When Al(C2H5)(dmap) adsorbed on Al-terminated θ-CuAl2(001) (dmap: 1-dimethylamino-2-propoxide) is calculated with rev-vdW-DF2, the Al-N bond length within the adsorbate is 2.12 Å and the longest C-N bond length within the adsorbate is 1.49 Å.